Computed values

O5V2 [P4/n, #85] by r²SCAN+U+rVV10 -> bulk modulus 40 GPa; vs measured: O5V2 (Pmmn): bulk modulus 50 GPa
BiInO3 [R3c, #161] by PBEsol -> bulk modulus 102 GPa
CoSn-type PtTl by r²SCAN+rVV10 -> bulk modulus 122 GPa
CaMgTe2 [R-3m, #166] by r²SCAN+rVV10 -> bulk modulus 46 GPa
PtCu2Zn [P4/mmm] by r2SCAN -> bulk modulus 181 GPa
AlGa2Ta [I-4m2, #119] by r²SCAN+rVV10 -> bulk modulus 149 GPa
S3Sr5Te2 [P-3m1, #164] by r²SCAN+rVV10 -> bulk modulus 46 GPa
Ga2Li4MgO8Sn [C2/m, #12] by r2SCAN -> bulk modulus 131 GPa
BaSr3Te2Se2 [R3m] by r2SCAN -> bulk modulus 38 GPa
Cs2Li7Sb3 [R3m] by r²SCAN+rVV10 -> bulk modulus 13 GPa
rhombohedral perovskite CuLaO3 by r2SCAN -> bulk modulus 176 GPa
NiP4Pd [P-1, #2] by r²SCAN+rVV10 -> bulk modulus 124 GPa
CsSi [C2/c] by r²SCAN+rVV10 -> bulk modulus 16 GPa
Fe3Ni2Si3 [P6_3/mcm, #193] by r2SCAN -> bulk modulus 194 GPa
HNi2Pt2 [R-3m, #166] by r2SCAN -> bulk modulus 238 GPa
AlSbTeZn [Cc, #9] by r²SCAN+rVV10 -> bulk modulus 52 GPa
CN3Ta4 [Fmm2, #42] by r2SCAN -> bulk modulus 343 GPa
Ni11O10 [P-3m1, #164] by r2SCAN -> bulk modulus 206 GPa
K2ScTe2 [P-3m1, #164] by r²SCAN+rVV10 -> bulk modulus 17 GPa
HfZr3N4 [Pm-3m] by r2SCAN -> bulk modulus 269 GPa
O6Pb2Zr [Pbcn, #60] by r2SCAN -> bulk modulus 141 GPa
CaHf3Te3Y2 [I4/mmm, #139] by r2SCAN -> bulk modulus 67 GPa
Li2CaHgAl6Si6O24 [P-3] by r2SCAN -> bulk modulus 94 GPa
In3Pd [Pnma, #62] by r2SCAN -> bulk modulus 77 GPa